DFT results

* cryolite-type Na3ScCl6, zirconium at the scandium position (ZrSc), 1 in every 4 substituted: r2SCANh calculated largest energy gap near the Fermi level 4.011 eV, calculated gap between the highest occupied and lowest unoccupied levels 1.382 eV, total spin magnetic moment of the cell 1 μB, largest on-site spin moment 0.721 μB